First-principles data

Formula & Symmetry & Case & Method & Remark & Result \\
\hline
calcium nitride (Ca3N2) & P-3m1, no. 164 & (10-11)-oriented surface, 8.9 Å thick film & DFT-HSE06 & - & mean nearest-neighbour (NN) spacing 2.374 Å; separation of the film's two opposite outermost atomic planes 8.000 Å; shortest interatomic contact 2.286 Å \\
(11-20) As3GaIn3P surface & P3m1, no. 156 & 4.2 Å thick film & DFT-HSE06 & - & mean nearest-neighbour (NN) spacing 2.483 Å; separation of the film's two opposite outermost atomic planes 2.789 Å; shortest interatomic contact 2.404 Å \\
VNi2Ga intermetallic & I4/mmm, no. 139 & (100)-oriented surface, 7.8 Å thick film & DFT-PBEsol & - & mean nearest-neighbour (NN) spacing 2.391 Å; separation of the film's two opposite outermost atomic planes 6.049 Å; shortest interatomic contact 2.360 Å \\
Ti2CrZn intermetallic & P4/mmm, no. 123 & (110)-oriented surface, 4.3 Å thick film & DFT-r2SCAN & - & mean nearest-neighbour (NN) spacing 2.442 Å; separation of the film's two opposite outermost atomic planes 2.123 Å; shortest interatomic contact 2.368 Å \\
HfZr2Zn3 intermetallic & P4/mmm, no. 123 & (110)-oriented surface, 4.6 Å thick film & DFT-r2SCAN & doubtful: the cell's symmetry or starting geometry may have kept it from a lower structure & mean nearest-neighbour (NN) spacing 2.791 Å; separation of the film's two opposite outermost atomic planes 2.956 Å; shortest interatomic contact 2.772 Å \\
magnesium tin arsenide (MgSn2As2) & - & slab model of the (11-20) surface, slab thickness of about 8 Å, indexed in the ordered cell, Sn atoms nearest the surface replaced with Ge & DFT-PBEsol & - & mean nearest-neighbour (NN) spacing 2.592 Å; out-of-plane distance between the outermost atoms 6.176 Å; distance from a substituted site to the nearest host atom in the film 2.523 Å \\
calcium cobalt manganese germanide (CaCoMnGe2) & I-4m2, no. 119 & (100)-oriented surface, 7.9 Å thick film & DFT-PBEsol & - & mean nearest-neighbour (NN) spacing 2.461 Å; separation of the film's two opposite outermost atomic planes 6.322 Å; shortest interatomic contact 2.305 Å \\
(100) CrB-type GaLa surface & - & 6.7 Å thick film & DFT-r2SCAN & - & mean nearest-neighbour (NN) spacing 2.859 Å; separation of the film's two opposite outermost atomic planes 4.371 Å; shortest interatomic contact 2.543 Å \\
(0001) Co surface & P6/mmm, no. 191 & 10.4 Å thick film & DFT-PBEsol & - & mean nearest-neighbour (NN) spacing 2.265 Å; separation of the film's two opposite outermost atomic planes 9.261 Å; shortest interatomic contact 2.253 Å \\
Cu3In & I4/mmm & (100) surface, 3.8 Å film & DFT-r2SCAN & - & mean nearest-neighbour (NN) spacing 2.515 Å; separation of the film's two opposite outermost atomic planes 2.942 Å; shortest interatomic contact 2.448 Å \\
(010) Pb4Se4SnTe surface & Cm, no. 8 & 8.7 Å thick film & DFT-HSE06 & - & mean nearest-neighbour (NN) spacing 2.851 Å; separation of the film's two opposite outermost atomic planes 6.949 Å; shortest interatomic contact 2.755 Å \\
Mg2YNi & Cmcm & (010) surface, 9.9 Å film & DFT-r2SCAN & - & mean nearest-neighbour (NN) spacing 2.705 Å; separation of the film's two opposite outermost atomic planes 8.611 Å; shortest interatomic contact 2.666 Å \\
hafnium titanium nitride (Hf2Ti2N3) & C2/m, no. 12 & (001)-oriented surface, 15.2 Å thick film & DFT-r2SCAN & - & mean nearest-neighbour (NN) spacing 2.091 Å; separation of the film's two opposite outermost atomic planes 13.57 Å; shortest interatomic contact 1.955 Å \\
AgCu5 intermetallic & Amm2, no. 38 & (010)-oriented surface, 3.9 Å thick film & DFT-r2SCAN & - & mean nearest-neighbour (NN) spacing 2.442 Å; separation of the film's two opposite outermost atomic planes 2.937 Å; shortest interatomic contact 2.362 Å \\
W2ReS3Se3 & Cm & sheet, 2 layers & r2SCAN+D3(BJ) & - & mean nearest-neighbour (NN) spacing 2.428 Å; out-of-plane distance between the outermost atoms 9.768 Å; mean interlayer spacing ⟨d⟩ 6.340 Å \\
ScBi3O6 & P21/c & (010) surface, 6.2 Å film & DFT-HSE06 & - & mean nearest-neighbour (NN) spacing 2.047 Å; separation of the film's two opposite outermost atomic planes 5.058 Å; shortest interatomic contact 1.903 Å \\
HfPdCu intermetallic & I4mm, no. 107 & (100)-oriented surface, 8.4 Å thick film & DFT-r2SCAN & - & mean nearest-neighbour (NN) spacing 2.670 Å; separation of the film's two opposite outermost atomic planes 6.616 Å; shortest interatomic contact 2.628 Å \\
BiO2 & C2/c & (001) surface, 9.3 Å film & DFT-r2SCAN & - & mean nearest-neighbour (NN) spacing 2.089 Å; separation of the film's two opposite outermost atomic planes 8.624 Å; shortest interatomic contact 2.051 Å \\
(100) ordered Mg2In2.5Ga0.5 surface & P-1, no. 2 & 10.2 Å thick film & DFT-r2SCAN & - & mean nearest-neighbour (NN) spacing 3.019 Å; separation of the film's two opposite outermost atomic planes 9.113 Å; shortest interatomic contact 2.938 Å \\
titanium germanide (Ti2Ge) & I4/mcm, no. 140 & (101)-oriented surface, 7.8 Å thick film & DFT-r2SCAN & - & mean nearest-neighbour (NN) spacing 2.612 Å; separation of the film's two opposite outermost atomic planes 6.364 Å; shortest interatomic contact 2.578 Å \\
barium magnesium fluoride (BaMgF4) & Cmc21, no. 36 & (010)-oriented surface, 21.9 Å thick film & DFT-HSE06 & - & mean nearest-neighbour (NN) spacing 2.080 Å; separation of the film's two opposite outermost atomic planes 20.31 Å; shortest interatomic contact 1.928 Å \\
barium calcium bromide (BaCa2Br6) & P-31m, no. 162 & (11-20)-oriented surface, 14.7 Å thick film & DFT-HSE06 & - & mean nearest-neighbour (NN) spacing 2.897 Å; separation of the film's two opposite outermost atomic planes 13.78 Å; shortest interatomic contact 2.800 Å \\
Ba2Pt3 intermetallic & Cmce, no. 64 & (110)-oriented surface, 7.3 Å thick film & DFT-r2SCAN & - & mean nearest-neighbour (NN) spacing 2.792 Å; separation of the film's two opposite outermost atomic planes 6.646 Å; shortest interatomic contact 2.596 Å \\
Mn4FeAl5 intermetallic & P4/mmm, no. 123 & (101)-oriented surface, 11.0 Å thick film & DFT-PBEsol & - & mean nearest-neighbour (NN) spacing 2.515 Å; separation of the film's two opposite outermost atomic planes 10.49 Å; shortest interatomic contact 2.402 Å \\
scandium bismuth telluride (Sc3BiTe2) & Immm, no. 71 & (001)-oriented surface, 6.2 Å thick film & DFT-r2SCAN & - & mean nearest-neighbour (NN) spacing 2.893 Å; separation of the film's two opposite outermost atomic planes 4.368 Å; shortest interatomic contact 2.812 Å \\
ScV2 intermetallic & I4/mmm, no. 139 & (110)-oriented surface, 11.2 Å thick film & DFT-r2SCAN & - & mean nearest-neighbour (NN) spacing 2.535 Å; separation of the film's two opposite outermost atomic planes 9.461 Å; shortest interatomic contact 2.328 Å \\
Ag2CdGeSeTe3 & Cm & (010) surface, 8.8 Å film & DFT-HSE06 & - & mean nearest-neighbour (NN) spacing 2.592 Å; separation of the film's two opposite outermost atomic planes 8.875 Å; shortest interatomic contact 2.485 Å \\
Mg2Co3Ga & - & (10-10) film, about 8 Å thick (on the ordered crystal's own axes), with Ru for the outermost Co & DFT-PBEsol & - & mean nearest-neighbour (NN) spacing 2.470 Å; out-of-plane distance between the outermost atoms 7.232 Å; distance from a substituted site to the nearest host atom in the film 2.414 Å \\
(11-20) CGe2Si7 surface & R3m, no. 160 & 5.6 Å thick film & DFT-r2SCAN & - & mean nearest-neighbour (NN) spacing 2.216 Å; separation of the film's two opposite outermost atomic planes 4.604 Å; shortest interatomic contact 1.623 Å \\
Ni4Cu4Zn intermetallic & I4/mmm, no. 139 & (001)-oriented surface, 7.1 Å thick film & DFT-r2SCAN & - & mean nearest-neighbour (NN) spacing 2.438 Å; separation of the film's two opposite outermost atomic planes 5.609 Å; shortest interatomic contact 2.401 Å \\
Hf3Rh2PdGaAl2 & Amm2 & (010) surface, 18.6 Å film & DFT-r2SCAN & - & mean nearest-neighbour (NN) spacing 2.636 Å; separation of the film's two opposite outermost atomic planes 17.02 Å; shortest interatomic contact 2.539 Å \\
cesium potassium gold arsenide (Cs3K2AuAs2) & R-3m, no. 166 & (11-20)-oriented surface, 11.9 Å thick film & DFT-r2SCAN & - & mean nearest-neighbour (NN) spacing 3.074 Å; separation of the film's two opposite outermost atomic planes 9.656 Å; shortest interatomic contact 2.513 Å \\